Calculated properties

NiPd$_{3}$ (space group Pmm2, no. 25) by r²SCAN -> plasma energy 5.21 eV, square root of the mean-square Fermi velocity 3.60 ×10⁵ m/s, figure of merit ρ$_{0λ}$ 8.49 ×10⁻¹⁶ Ω m², minimum plasma energy ħω_p 4.30 eV, largest intraband plasma frequency 5.98 eV, ρ × λ (best axis) 6.63 ×10⁻¹⁶ Ω m²